DFT results

hexagonal lanthanum oxide, Sn-on-La substitution, charge -2, spin 1/2, about C1 symmetry, nucleus: La with 7 O at 2.34 to 3.05 Å, 3.67 Å from the atom with the most spin by HSE06 (remark: this charge is never the stable one; the isotropic part lacks core polarization) -> ¹³⁹La isotropic hyperfine coupling constant 23.6 MHz, lanthanum-139 axial hyperfine parameter b (with A∥ = a + 2b) 4.64 MHz